DFT results

Task: estimate the SevenNet-0 (machine-learned potential) result for trigonal HfTi2N3 in P-3m1, No. 164.
Answer: atomic volume 10.3 Å³ per atom